Formula; Space group; System; Method; Remark; Result; experiment
Eu3Br5Cl; Imm2; -; r²SCAN+rVV10; -; "maximum local magnetic moment 6.92 Bohr magnetons; saturation magnetic polarisation Js 0.86 T; min(E_non-FM) − EFM 2 meV per magnetic atom"; -
CsLi5S3; P4/mmm; -; r2SCAN meta-GGA; -; "theoretical density 2.52 g/cm^3; formation energy with respect to competing phases 49 meV per atom; crystal binding energy relative to isolated atoms 3.36 eV/atom"; -
Rb2HgF4; I4/mmm; -; r2SCAN meta-GGA; -; "theoretical density 5.15 g/cm^3; formation energy with respect to competing phases 6 meV per atom; crystal binding energy relative to isolated atoms 3.16 eV/atom"; -
Mn2F5; C2/c; -; PBE+U; -; ΔEf -2.77 eV/atom; -
Y4Fe3O12; C2; -; r²SCAN+U; -; volume per atom 12.0 Å^3/atom; -
CdSb2O6; P-31m; -; r2SCAN meta-GGA; -; "theoretical density 6.49 g/cm^3; formation energy with respect to competing phases -47 meV per atom; crystal binding energy relative to isolated atoms 4.12 eV/atom"; -
Li3PrBi2; P-3m1; -; DFT (PBE); -; ΔEf -0.71 eV/atom; -
Lu2PdN2; P4/nmm; -; r2SCAN meta-GGA; -; "theoretical density 11.60 g/cm^3; crystal binding energy relative to isolated atoms 6.02 eV/atom; D(EF) 0.19 per eV per atom"; -
Na4SO5; C2/c; -; r2SCAN meta-GGA; -; "theoretical density 2.73 g/cm^3; formation energy with respect to competing phases 218 meV per atom; crystal binding energy relative to isolated atoms 3.73 eV/atom"; -
Al2Ta6O11; P-3m1; -; HSE06 hybrid DFT; -; computed Eg 1.87 eV; -
TiOsGe; Ima2; -; r2SCAN meta-GGA; -; magnetic moment 0.00 μB per atom; -
ZnAl2Te4 (zinc aluminum telluride); Pc; -; r2SCAN meta-GGA; -; "theoretical density 4.78 g/cm^3; formation energy with respect to competing phases 6 meV per atom; crystal binding energy relative to isolated atoms 3.11 eV/atom"; ZnAl2Te4 (phase not stated): density 4.95 g/cm³
P4S3Br2; R3m; -; r²SCAN+D4; -; volume per atom 31.0 Å^3/atom; -
CuScS2; R-3m; -; r²SCAN+rVV10; -; ΔEf -1.37 eV/atom; -
PrCoGe; I41md; -; DFT (PBE); -; ΔEf -0.52 eV/atom; -
Sr2NbMoO6; I4/m; transition: Néel; r²SCAN linear response; -; Weiss constant θ from linear-response Jij -898 K; -
Zr2Ti3BSb3; P63/mcm; -; r²SCAN+rVV10; -; ΔEf -0.66 eV/atom; -
TiSnSe3; Pnma; gap: HSE06, wavelength: 589, thickness: 500; r²SCAN+rVV10 with independent particles and HSE06's gap, where absorption reaches 1 per μm; by direct transitions alone, 0.17 eV above the indirect gap; absorption onset (α = 1 μm⁻¹) 0.78 eV; -
Mg2RhB2; Immm; -; r2SCAN meta-GGA; -; volume per atom 11.9 Å^3/atom; -
Ta3WC3; P2/m; treated as non-magnetic; r2SCAN meta-GGA; -; "theoretical density 15.07 g/cm^3; crystal binding energy relative to isolated atoms 8.37 eV/atom; D(EF) 0.275 per eV per atom"; -
TiMn2Ni4Al; P4/mmm; -; r2SCAN meta-GGA; -; magnetic moment 1.17 μB per atom; -
Mg3GeSe4; I4/mmm; -; r²SCAN+rVV10; -; computed Eg 0.72 eV; -
LaMgCo4; F-43m; transition: Curie; PBE force theorem, mean field; -; Curie temperature TC in the mean-field approximation (force theorem) 819 K; -
K6CrSbTe3; P63mc; -; r²SCANh; -; magnetic moment 0.27 μB per atom; -